formula	symmetry	theory	elastic Debye temperature [K]
CdZn4SeTe4	Imm2	DFT (PBEsol)	216.4